Computed values

Within r2SCAN, Cs4Li4SeS3 (space group Cm, No. 8) is found to have a CBM effective mass of 0.37 m_0.
ordered Ba0.75Sr0.25O2 (space group Immm, No. 71) was studied in r2SCAN, where its CBM effective mass equals 0.60 m_0.